Task: estimate the r2SCAN+rVV10 result for Cs2PbO2 [P-1] (T/K = 300).
Answer: lattice component of thermal conductivity (κl) 0.67 W/m·K, isotopically pure κph 0.67 W/m·K, phonon thermal conductivity κph in grains of size 100 nm 0.57 W/m·K, phonon thermal diffusivity 0.48 mm²/s, isochoric heat capacity per unit volume 1.38 MJ/(m³ K) and heat-capacity-weighted mean anharmonic linewidth relative to frequency (%) 5.0

Q: What does r2SCAN give for Ti2GaC MAX phase (T/K = 600) (remark: metallic, and in good metals electrons carry most of the heat; by r2SCAN, their part is 50 W/(m K) at 300 K; the lattice part leaves out scattering by electrons, so may be too high)?
A: The lattice component of thermal conductivity (κl) is 7.5 W/m·K, the isotopically pure κph is 7.6 W/m·K, the phonon thermal conductivity κph in grains of size 100 nm is 4.8 W/m·K, the phonon thermal diffusivity is 2.6 mm²/s, the isochoric heat capacity per unit volume is 2.85 MJ/(m³ K) and the heat-capacity-weighted mean anharmonic linewidth relative to frequency (%) is 2.6.

Task: estimate the r2SCAN result for Ga(SO4)F [C2/c] (T/K = 300).
Answer: lattice component of thermal conductivity (κl) 5.0 W/m·K, isotopically pure κph 5.0 W/m·K, phonon thermal conductivity κph in grains of size 100 nm 3.6 W/m·K, phonon thermal diffusivity 2.0 mm²/s, isochoric heat capacity per unit volume 2.45 MJ/(m³ K) and heat-capacity-weighted mean anharmonic linewidth relative to frequency (%) 2.4

Q: What does r2SCAN give for Y2O2(SO4) [C2/c] (T/K = 300)?
A: The lattice component of thermal conductivity (κl) is 4.4 W/m·K, the isotopically pure κph is 4.4 W/m·K, the phonon thermal conductivity κph in grains of size 100 nm is 3.6 W/m·K, the phonon thermal diffusivity is 1.8 mm²/s, the isochoric heat capacity per unit volume is 2.46 MJ/(m³ K) and the heat-capacity-weighted mean anharmonic linewidth relative to frequency (%) is 1.7.

Q: What does r2SCAN give for Gd2CF2 [P-3m1] (T/K = 300)?
A: The κph ∥ a is 6.7 W/m·K, the κL along b is 6.7 W/m·K and the c-axis phonon thermal conductivity kph is 4.3 W/m·K.

Q: What does r2SCAN give for BaCuO2 [Cmcm] (T/K = 300)?
A: The lattice component of thermal conductivity (κl) is 5.7 W/m·K, the isotopically pure κph is 5.7 W/m·K, the phonon thermal conductivity κph in grains of size 100 nm is 3.5 W/m·K, the phonon thermal diffusivity is 2.6 mm²/s, the isochoric heat capacity per unit volume is 2.17 MJ/(m³ K) and the heat-capacity-weighted mean anharmonic linewidth relative to frequency (%) is 2.6.

Q: What does r2SCAN+U give for Ag2CuFeO4 [P2/m] (at 300 K)?
A: The κph ∥ a is 18 W/m·K, the κL along b is 19 W/m·K and the c-axis phonon thermal conductivity kph is 31 W/m·K.

Q: What does r2SCAN+rVV10 give for NbOF3 [Aem2] (T/K = 300)?
A: The lattice component of thermal conductivity (κl) is 4.0 W/m·K, the isotopically pure κph is 4.0 W/m·K, the phonon thermal conductivity κph in grains of size 100 nm is 3.6 W/m·K, the phonon thermal diffusivity is 1.5 mm²/s, the isochoric heat capacity per unit volume is 2.59 MJ/(m³ K) and the heat-capacity-weighted mean anharmonic linewidth relative to frequency (%) is 3.7.

Q: What does r2SCAN+U give for MnTa2O6 [Pbcn] (at 600 K)?
A: The κph ∥ a is 2.4 W/m·K, the κL along b is 2.6 W/m·K and the c-axis phonon thermal conductivity kph is 4.0 W/m·K.

Task: estimate the r2SCAN result for Ba3Sc2O5Te [P4/mmm] (T/K = 300).
Answer: lattice component of thermal conductivity (κl) 3.9 W/m·K, isotopically pure κph 3.9 W/m·K, phonon thermal conductivity κph in grains of size 100 nm 2.9 W/m·K, phonon thermal diffusivity 2.1 mm²/s, isochoric heat capacity per unit volume 1.88 MJ/(m³ K) and heat-capacity-weighted mean anharmonic linewidth relative to frequency (%) 2.3

Task: estimate the r2SCAN+U result for AlCrF6 [R-3] (at 600 K).
Answer: lattice component of thermal conductivity (κl) 7.5 W/m·K, isotopically pure κph 7.5 W/m·K, phonon thermal conductivity κph in grains of size 100 nm 6.3 W/m·K, phonon thermal diffusivity 2.2 mm²/s, isochoric heat capacity per unit volume 3.43 MJ/(m³ K) and heat-capacity-weighted mean anharmonic linewidth relative to frequency (%) 3.0

Task: estimate the r2SCAN result for BaCaV2O7 [Pnma] (T/K = 300).
Answer: κph ∥ a 0.70 W/m·K, κL along b 1.0 W/m·K and c-axis phonon thermal conductivity kph 0.81 W/m·K

Task: estimate the r2SCAN+U result for SrLaCoO4 [I4mm] (at 300 K).
Answer: lattice component of thermal conductivity (κl) 7.3 W/m·K, isotopically pure κph 7.4 W/m·K, phonon thermal conductivity κph in grains of size 100 nm 4.8 W/m·K, phonon thermal diffusivity 2.8 mm²/s, isochoric heat capacity per unit volume 2.66 MJ/(m³ K) and heat-capacity-weighted mean anharmonic linewidth relative to frequency (%) 2.3

Task: estimate the r2SCAN+U result for NaFeGe2O6 [C2/c] (at 300 K).
Answer: κph ∥ a 3.0 W/m·K, κL along b 3.1 W/m·K and c-axis phonon thermal conductivity kph 4.4 W/m·K

Task: estimate the r2SCAN+rVV10 result for Sr2CuO2I2 [I4/mmm] (T/K = 300).
Answer: κph ∥ a 4.7 W/m·K, κL along b 4.7 W/m·K and c-axis phonon thermal conductivity kph 0.70 W/m·K

Task: estimate the r2SCAN result for BaSrO2 [R-3m] (T/K = 300).
Answer: κph ∥ a 3.9 W/m·K, κL along b 3.9 W/m·K and c-axis phonon thermal conductivity kph 4.0 W/m·K

Task: estimate the r2SCAN+U result for V2SiO4 [Pnma] (at 300 K).
Answer: κph ∥ a 16 W/m·K, κL along b 20 W/m·K and c-axis phonon thermal conductivity kph 25 W/m·K

Q: What does r2SCAN+rVV10 give for Tb7CoI12 [R-3] (T/K = 600)?
A: The lattice component of thermal conductivity (κl) is 0.38 W/m·K, the isotopically pure κph is 0.38 W/m·K, the phonon thermal conductivity κph in grains of size 100 nm is 0.32 W/m·K, the phonon thermal diffusivity is 0.33 mm²/s, the isochoric heat capacity per unit volume is 1.13 MJ/(m³ K) and the heat-capacity-weighted mean anharmonic linewidth relative to frequency (%) is 4.9.

Q: What does r2SCAN+U give for BiVO(PO4) [P-1] (T/K = 600)?
A: The lattice component of thermal conductivity (κl) is 2.6 W/m·K, the isotopically pure κph is 2.6 W/m·K, the phonon thermal conductivity κph in grains of size 100 nm is 2.0 W/m·K, the phonon thermal diffusivity is 0.92 mm²/s, the isochoric heat capacity per unit volume is 2.87 MJ/(m³ K) and the heat-capacity-weighted mean anharmonic linewidth relative to frequency (%) is 3.5.

Q: What does r2SCAN give for Ca4TaN4 [P-1] (T/K = 300)?
A: The κph ∥ a is 5.1 W/m·K, the κL along b is 4.9 W/m·K and the c-axis phonon thermal conductivity kph is 4.6 W/m·K.

Task: estimate the r2SCAN+rVV10 result for K2LiInAs2 [Cmce] (T/K = 300).
Answer: lattice component of thermal conductivity (κl) 2.0 W/m·K, isotopically pure κph 2.0 W/m·K, phonon thermal conductivity κph in grains of size 100 nm 1.4 W/m·K, phonon thermal diffusivity 1.3 mm²/s, isochoric heat capacity per unit volume 1.50 MJ/(m³ K) and heat-capacity-weighted mean anharmonic linewidth relative to frequency (%) 1.6

Task: estimate the r2SCAN+U result for Cu2NiF5 [Cmcm] (T/K = 300) (remark: metallic, and in good metals electrons carry most of the heat; the lattice part leaves out scattering by electrons, so may be too high).
Answer: lattice component of thermal conductivity (κl) 2.4 W/m·K, isotopically pure κph 2.4 W/m·K, phonon thermal conductivity κph in grains of size 100 nm 2.0 W/m·K, phonon thermal diffusivity 0.83 mm²/s, isochoric heat capacity per unit volume 2.86 MJ/(m³ K) and heat-capacity-weighted mean anharmonic linewidth relative to frequency (%) 6.5

Q: What does r2SCAN give for AgCuHgSnS4 [I-4] (T/K = 300)?
A: The lattice component of thermal conductivity (κl) is 0.99 W/m·K, the isotopically pure κph is 0.99 W/m·K, the phonon thermal conductivity κph in grains of size 100 nm is 0.72 W/m·K, the phonon thermal diffusivity is 0.59 mm²/s, the isochoric heat capacity per unit volume is 1.68 MJ/(m³ K) and the heat-capacity-weighted mean anharmonic linewidth relative to frequency (%) is 4.0.

Q: What does r2SCAN+rVV10 give for NbBr4 [C2/m] (at 300 K)?
A: The lattice component of thermal conductivity (κl) is 1.9 W/m·K, the isotopically pure κph is 1.9 W/m·K, the phonon thermal conductivity κph in grains of size 100 nm is 1.5 W/m·K, the phonon thermal diffusivity is 1.4 mm²/s, the isochoric heat capacity per unit volume is 1.38 MJ/(m³ K) and the heat-capacity-weighted mean anharmonic linewidth relative to frequency (%) is 2.1.